First-principles data

- C transport along the Σ9 (114)[1-10] symmetric tilt GB in bcc Mo: RPBE (remark: the same calculation in r2SCAN missed its lab check) Q along [1-10] (formation + migration) 1.59 eV, Q along [22-1] (formation + migration) 3.25 eV, minimum activation energy over directions, referenced to bulk diffusion 0.35 eV, segregation-corrected activation energy difference, Qgb + E_seg − Q_bulk (easiest direction) -2.14 eV
- Zr diffusion along the Σ7 (21-30)[0001] symmetric tilt grain boundary in hcp Ru: DFT (PBEsol) (remark: the same calculation in r2SCAN missed its lab check) Q along [0001] (formation + migration) 4.12 eV, Q along [4-510] (formation + migration) 5.30 eV
- bulk diffusion of Bi in Cu: DFT (PBEsol) (remark: the same calculation in r2SCAN missed its lab check) diffusion activation energy Q, including any defect formation 1.56 eV
- diffusion of Ti along the Σ3 (112) symmetric tilt grain boundary with a [1-10] tilt axis in bcc W: RPBE (remark: the same calculation in r2SCAN missed its lab check) Q along [1-10] (formation + migration) 4.46 eV, Q along [11-1] (formation + migration) 4.38 eV, minimum activation energy over directions, referenced to bulk diffusion -0.60 eV, segregation-corrected activation energy difference, Qgb + E_seg − Q_bulk (easiest direction) -0.45 eV
- GB diffusion of Al in fcc Rh, Σ9 (221)[1-10] symmetric tilt boundary: r2SCAN meta-GGA (remark: this method missed its lab check) Q along [1-10] (formation + migration) 1.69 eV, Q along [11-4] (formation + migration) 2.27 eV, minimum activation energy over directions, referenced to bulk diffusion -1.78 eV, segregation-corrected activation energy difference, Qgb + E_seg − Q_bulk (easiest direction) -1.87 eV
- GB diffusion of Co in the Σ5 (210)[001] symmetric tilt GB of fcc Ir: DFT (PBEsol) (remark: the same calculation in r2SCAN missed its lab check) Q along [001] (formation + migration) 2.48 eV, Q along [1-20] (formation + migration) 3.20 eV, minimum activation energy over directions, referenced to bulk diffusion -1.88 eV, segregation-corrected activation energy difference, Qgb + E_seg − Q_bulk (easiest direction) -2.09 eV